- BaF₂ (bulk) in Fm-3m, etch reaction BaF2(s) + PMe3(g) → BaF2(PMe3)(g): ωB97M-V//r²SCAN+rVV10 (remark: only r2SCAN+rVV10 has a lab check's verdict) overall reaction energy per atom removed 3.54 eV
- CuCl(110), reaction Cu* + Cl* + H2O(g) → Cu vacancy + Cu(OH)(g) + HCl(g) at a top Cu atom (originally bonded to 3 Cl), simulation cell with a 1.60 nm² cross-section parallel to the surface: r²SCAN+rVV10 (remark: this method missed its lab check on which materials etch; the whole slab distorted, so it may not be the real surface) overall reaction energy per atom removed 4.29 eV
- δ-ZnCl2(100), reaction Zn* + 2 Cl* + HI(g) → Zn vacancy + ZnClI(g) + HCl(g) at a top Zn atom (originally bonded to 4 Cl), 1.82 nm² cell: RPBE//r²SCAN+rVV10 (remark: r2SCAN+rVV10 missed its lab check on which materials etch) overall reaction energy per atom removed 0.91 eV
- 6-coordinate surface site on α-AlF₃(011̄2), reaction Al* + 3 F* + H(Me2amd)(g) → Al vacancy + AlF2(Me2amd)(g) + HF(g) (Me2amd = N,N'-dimethylacetamidinate) at a top Al atom (originally bonded to 6 F), simulation cell with a 1.92 nm² cross-section parallel to the surface: r²SCAN+rVV10 (remark: this method missed its lab check on which materials etch) overall reaction energy per atom removed 5.35 eV